First-principles data

Compound & Symmetry & Case & Method & Remark & Vertical emission energy if radiative (hole capture at charge -1) [eV] & Vertical photoionization energy (hole release from charge 0) [eV] \\
\hline
monoclinic HfO2 & P21/c & Nb on Hf's site, net spin 1 μB at charge 0 and 2 μB at charge -1 & HSE06 & the host also self-traps holes; such energies were too low in their lab check & 3.61 & 5.43 \\